Calculated properties

Co4 In1 S8 (space group F$\bar{4}$3m, #216); HSE06; N(E) within ~0.4 eV of E$_{F}$: 0.374 states/eV per atom